Computed values

[r²SCAN] MgGeF6 in Fm-3m: magnetization M = 0.0 μB/atom
[r²SCAN] NdCo2Ge2 (neodymium cobalt germanide) in I4/mmm (remark: 4f moments left out): magnetization M = 0.0 μB/atom
[r²SCAN+D4] NbSiBr7Cl in C2/m: magnetization M = 0.0 μB/atom
[GGA-PBE] Sn2Se3 (tin selenide) in Cmcm: magnetization M = 0.0 μB/atom
[GGA-PBE] Rb2CuMnCl6 in P42/mnm: magnetization M = 0.4 μB/atom
[r²SCAN] intermetallic Ta2TcRu in Fm-3m: magnetization M = 0.0 μB/atom
[HSE] BaMgCdP2 (barium magnesium cadmium phosphide) in P3m1: magnetization M = 0.0 μB/atom
[r²SCAN] KAg3Bi2O6 (potassium silver bismuth oxide) in C2: magnetization M = 0.0 μB/atom
[r²SCAN+rVV10] RbLu2F7 (rubidium lutetium fluoride) in Cmmm: magnetization M = 0.0 μB/atom
[GGA-PBE] CsLi5S3 in C2/m: magnetization M = 0.0 μB/atom
[r²SCAN+rVV10] LiMnP (lithium manganese phosphide) in Pnma: magnetization M = 0.0 μB/atom
[r²SCAN] CuAs2Cl in P2_1/m: magnetization M = 0.0 μB/atom
[GGA-PBE] BaPbO3 in Imma: magnetization M = 0.0 μB/atom
[r²SCAN] CoO2 in C2/m: magnetization M = 0.0 μB/atom
[r²SCAN+U] Fe2O3 in Cmce: magnetization M = 0.0 μB/atom [lab value: Fe2O3 (γ, Fd-3m): saturation moment per atom = 0.49 μB (approximate)]
[GGA-PBE] Ca2Pt9Cu2B4 (calcium platinum copper boride) in P6/mmm: magnetization M = 0.0 μB/atom